harmonic phonons in HSE06 (as a correction to r2SCAN's) gives ZrSn2 intermetallic (P6222) a lowest zone-center optical phonon frequency (HSE06, imaginary shown as negative) of 65 1/cm, a maximum HSE06 phonon frequency at Γ (no NAC) of 196 1/cm, a lowest phonon frequency at cell-doubling wavevectors (HSE06, negative if imaginary) of 40 1/cm, a frequency of the most unstable phonon mode in HSE06 (negative, or 0 if all modes are stable) of 0 1/cm, a phonon ω_max (HSE06) of 211 1/cm and a first moment of the normalized HSE06 phonon DOS of 130 1/cm.